Simulation summary

* In2GaAlAs4 (space group Pmm2), -1.6% biaxial strain in the (100) plane: PBE+D4 harmonic average of the effective mass of holes over crystal directions 0.067 m0, E_strain 5.182 meV atom⁻¹, average in-plane stress (tensile positive) -2.033 GPa